According to r2SCAN+rVV10, SbAsSe3 [Pnma] has a magnetic moment of 0.00 Bohr magnetons per atom. At the HSE level, NaV3O7 [P1] shows a ΔHf of -2.50 eV/atom. According to HSE, MgZrO3 [R-3] has a modulus of elasticity (HSE06) of 199 GPa, a shear modulus of 77 GPa, a bulk modulus of 156 GPa, a minimum shear modulus of 55.7 GPa and a minimum lattice thermal conductivity of 1.689 W m⁻¹ K⁻¹. At the r²SCAN level, V8O [P42/mnm] shows a magnetic moment of 0.00 Bohr magnetons per atom. At the r²SCAN level, the (110) surface of V3S [P42/nbc] shows a workfunction of 3.31 eV. When CuCrO2 (R-3m) is measured, the band gap is 3.2 eV. At the G0W0 from r2SCAN level, CuCrO2 [R-3m] (start: r²SCAN) shows a r2SCAN+G0W0 band gap of 2.67 eV, a spin-conserving Eg^dir (G0W0/r²SCAN) of 2.92 eV, a splitting between majority- and minority-spin conduction band minima in r²SCAN-based G0W0 of 0.00 eV and a quasiparticle spin splitting of the VB edge in r²SCAN-based G_0W_0 of 0.00 eV. According to r2SCANh, SrCu2O2 [I41/amd] has a magnetic moment of 0.00 Bohr magnetons per atom. According to DD-RSH-CAM with spin-orbit coupling, BeCdGe2As4 [I-4] has a computed lowest direct band-to-band transition energy minus band gap in DD-RSH-CAM of 0.15 eV. At the r²SCAN level, CaLaC [R3m] shows a V/N of 28.2 Å³ per atom. At the r²SCAN level, Ca4PdCu3 [Pmm2] shows a ΔHf of -0.27 eV/atom. At the r²SCAN level, VTcGa [P4/mmm] shows a theoretical density of 8.55 g/cm^3, an energy relative to competing phases of 164 meV/atom, an energy of cohesion of 4.84 eV/atom and an electronic density of states at the Fermi level N(EF) of 0.84 per eV per atom. At the HSE level, GeSeS [P21/c] shows a computed energy band gap of 2.85 eV.